First-principles data

## orthorhombic Cd$_2$Hg$_2$SeTe$_3$ in Pmm2, #25
HSE06 results
calculated electronic band gap: 0.58 eV